Calculations on wurtzite-derived zinc silicon nitride with HSE06 with spin-orbit coupling where it matters, over all directions yield an electron effective mass of 0.36 m₀.
Calculations on tetragonal copper aluminium ditelluride (CuAlTe$_2$) (#122) with r2SCAN meta-GGA yield a mean atomic volume of 27.4 Å³/atom.